Calculated properties

With r²SCAN, we obtain for Ba2NiF6 in I4/mmm a density of 5.56 g/cm³, an energy above competing phases of -1 meV/atom and a cohesive energy of 5.11 eV/atom. Calculations on orthorhombic Mg3AsN in #74 with r²SCAN yield an energy of formation of -0.9 eV/atom.